Calculated properties

reduced-density amorphous InGaZnO₄ (ρ = 4.75 g cm⁻³), Ga atom (neighbours O at 1.79, 1.83 and 1.88 Å; H at 1.57 Å; nearest metal Ga at 3.00 Å; 1.57 Å from the defect) at interstitial H (charge -1; as H on metal; nearest metals Ga at 1.6 Å, In at 2.3 Å, Zn at 2.7 Å, Ga at 3.0 Å and Ga at 3.0 Å)
functional: LAK ΔSCF on r²SCAN geometries
remark: not checked against measurements; a learned potential made the glass; usually not the lowest form at this charge; includes a lasting rearrangement of the glass; without the cell's charged background, about 0.2 eV higher per unit of positive charge
ΔE_B(Ga 2p) with respect to the pristine-film Ga average: -0.47 eV